Calculated properties

## Ra2TeF2 (space group I4/mmm)
r²SCAN+rVV10 results
CBM effective mass: 0.70 m_e

## CsCuZrSeS2 (space group Cmcm)
r²SCAN+rVV10 results
Cu NQCC (absolute value): 2.15 MHz
Cu NQR frequency ν_NQR (highest line): 1.20 MHz
electric field gradient Vzz at Zr: 3.24 ×10²¹ V/m²
ηQ(Zr): 0.25
Zr NQCC (absolute value): 13.8 MHz
Zr NQR frequency ν_NQR (highest line): 4.09 MHz